Compound, Symmetry, Case, Functional, Volume [Å3/atom]
ScAgBr4, P2/m, -0.8% uniaxial strain along [001], PBE+D3(BJ), 28